Simulation summary

| formula | symmetry | case | theory | remark | energy of formation [eV] |
|---|---|---|---|---|---|
| Au9AgIn2 | P4/mmm | neutral Ag-on-Au antisite (site 3 of 4), 24-atom cell, from the pure elements | r2SCAN+SOC | doubtful: it includes the strain energy of another functional's geometry | -0.04 |
| InSbSe3 | - | neutral Sb-on-In antisite in a sheet, 35-atom cell, from the pure elements | r2SCAN | - | 0.93 |
| IrZnGa | P-62m | neutral gallium vacancy, 27-atom supercell, referenced to the pure elements | r2SCAN+SOC | doubtful: it includes the strain energy of another functional's geometry | 1.84 |
| GaBAs2 | P3m1 | neutral boron on the gallium site (site 1 of 3), 48-atom supercell, referenced to the pure elements | PET-OMat-S (machine-learned potential) | - | 0.49 |